First-principles data

| Formula | Symmetry | Case | Method | Remark | Surface energy γ [J/m²] |
|---|---|---|---|---|---|
| In3Se4 | #121 | (001) surface plane | r2SCAN+rVV10 | - | 0.21 |
| Zn2SiSe4 | #82 | (102) surface plane | r2SCAN+rVV10 | - | 0.69 |
| CeTeO5 | #15 | (11-2) surface plane | r²SCAN | - | 0.79 |
| olivine Co2SiO4 | - | (121) surface plane | r²SCAN | - | 1.22 |
| Zn4InGaO7 | #194 | (11-22) surface plane | r²SCAN | - | 1.27 |
| Bi6FeNb3O18 | #1 | (100) surface plane | r²SCAN | - | 0.86 |
| TbMn4Si2 | #136 | (310) surface plane | r²SCAN | - | 1.78 |
| Cs2TeS2 | Cmc21 | (011) surface | r2SCAN+rVV10 | - | 0.31 |
| Mg4Te3Se | #115 | (100) surface plane | r2SCAN+rVV10 | - | 0.49 |
| Ti3RhC2 | #194 | (20-21) surface plane | r²SCAN | - | 2.26 |
| Pd7InAs2 | #139 | (103) surface plane | r2SCAN+rVV10 | - | 1.40 |
| Ti10In3Sb3 | P-62m | (10-11) surface | r²SCAN | - | 1.56 |
| ScNi2Si2 | #139 | (112) surface plane, spin-paired calculation | r²SCAN | - | 1.87 |
| BaSO4 | Pnma | (110) surface | r2SCAN+rVV10 | - | 0.65 |
| Li3TbTe3 | #148 | (11-23) surface plane | r²SCAN | - | 0.32 |
| NbCuSi | #62 | (112) surface plane | r²SCAN | - | 2.11 |
| MnFe4Ga | #2 | (1-11) surface plane | r²SCAN | - | 2.15 |
| Ca3Al2GeAs | #44 | (112) surface plane | r²SCAN | - | 0.63 |
| Fe5Co | #65 | (101) surface plane | r²SCAN | - | 2.72 |
| Ac3AlS6 | #36 | (131) surface plane | r2SCAN+rVV10 | - | 0.75 |
| La3BiS6 | #148 | (21-34) surface plane | r2SCAN+rVV10 | - | 0.68 |
| Na2HgPb | Cmcm | (100) surface | r2SCAN+rVV10 | - | 0.38 |
| chromatite (CaCrO4) | - | (110) surface plane, spin-paired calculation | r²SCAN | - | 0.54 |
| Ti6Si2B | P-62m | (11-21) surface | r²SCAN | - | 2.35 |
| SrZr(BO3)2 | #148 | (10-17) surface plane | r2SCAN+rVV10 | perhaps lowered by a distortion | 0.93 |
| CaNiIn4 | #63 | (112) surface plane, spin-paired calculation | GGA-PBEsol | - | 0.82 |
| Tc3Co4Si | #139 | (114) surface plane | r²SCAN | - | 2.29 |
| Li5Cu(PO4)2 | Pm | (023) surface | r²SCAN | - | 0.56 |
| KLaSi(CN2)4 | P21212 | (001) surface | r2SCAN+rVV10 | - | 0.37 |
| Hf3ZrC2 | #166 | (01-15) surface plane | r²SCAN | - | 2.07 |
| GdRu3B2 | #191 | (10-11) surface plane | r²SCAN | - | 2.31 |
| Sc2Cu5Ga3 | R-3m | (01-18) surface | r²SCAN | - | 1.47 |